DFT results

## monoclinic K2Tl4La2SeS5 in No. 6, nonmagnetic calculation
r2SCAN+rVV10 results
formation energy: -1.4 eV/atom

## monoclinic AgZnSiTe3 in No. 14
r²SCAN results
bulk modulus: 26 GPa

## rhombohedral calcium gallium nitride CaGa3N3 in No. 160
r²SCAN results
density: 5.43 g/cm³
energy above competing phases: 36 meV/atom
cohesive energy: 4.27 eV/atom

## tetragonal Ti9Ge4Si3 in No. 121, spin-orbit: if heavy
r²SCAN results
phonon-limited resistivity at 300 K along the best direction in r2SCAN, with any correction for spin-orbit coupling: 30.28 μΩ cm
ratio of the highest to the lowest resistivity by direction in r2SCAN, with any correction for spin-orbit coupling: 4.23
phonon-limited resistivity at 77 K by Ziman's formula in r2SCAN, with any correction for spin-orbit coupling: 6.90 μΩ cm
rise of the phonon-limited resistivity with temperature at 300 K in r2SCAN, with any correction for spin-orbit coupling: 0.386 % per K
Drude lifetime of the electrons at 300 K in r2SCAN, with any correction for spin-orbit coupling: 19.7 fs
plasma energy in r2SCAN, with any correction for spin-orbit coupling: 2.01 eV

## La2MnO4 in P42/ncm, element: O
harmonic phonons (r2SCAN+U, with PBEsol+U's Born charges) results
root-mean-square displacement of O along one axis at 0 K by r2SCAN+U: 0.0667 Å
root-mean-square displacement of O along one axis at 298 K by r2SCAN+U: 0.115 Å

## rhombohedral platinum telluride PtTe3 in No. 166
r2SCAN+rVV10 results
width of the hyperbolic range of photon energy: 0.00 eV
chroma C*: 1
lightness L*: 91
redness a*: -1
yellowness b*: 0.0
least plasma energy over polarisations: 7.71 eV

## orthorhombic calcium ferrate(IV), (001) slab
r²SCAN results
surface energy: 1.1 J/m2

## tetragonal barium oxide Ba10O9 in No. 123
r2SCAN+rVV10 results
formation energy: -2.7 eV/atom

## monoclinic Na-In-Al-Sn compound Na2InAlSn4(130) slab in No. 4
r²SCAN results
remark: may be polar
surface energy: 0.6 J/m2

## Ga3AsS3 in Cm
r2SCAN+rVV10 results
density: 4.20 g/cm³
energy above competing phases: 25 meV/atom
cohesive energy: 3.74 eV/atom

## monoclinic Zn3Ge2Te5 in No. 8
r2SCAN with independent particles and HSE06's gap results
spread of the onset of absorption between polarisations: 0.40 eV
electronic permittivity by independent particles: 12.39
limiting solar efficiency of a film 30 nm thick: 21.3 %
absorption coefficient at 589 nm: 24.24 per μm

## monoclinic Li5Zn2Ni3In5O15 in No. 5
r²SCAN results
density: 6.26 g/cm³
energy above competing phases: 32 meV/atom

## orthorhombic copper mercury aluminum telluride CuHg2AlTe4 in No. 31
HSE06 results
calculated least direct gap: 1.01 eV

## orthorhombic zinc manganese sulfide ZnMnS2 in No. 26
HSE06 results
calculated least direct gap: 3.53 eV
density: 3.63 g/cm³
energy above competing phases: 8 meV/atom

## cubic Ti-Au-Al compound TiAuAl in No. 216, temperature: 300, bands: hse06, carriers: electrons, doping: 19
perturbation theory (r2SCAN) results
electronic permittivity, as AMSET was given it: 22.0

## Ba3Bi4O12 in Im-3, (211) surface
PBEsol results
surface energy: 0.8 J/m2